DFT results

compound	space group	system	theory	γ_surf [J/m2]
LiInP	P6_3/mmc, No. 194	(0001) slab	r2SCAN	0.4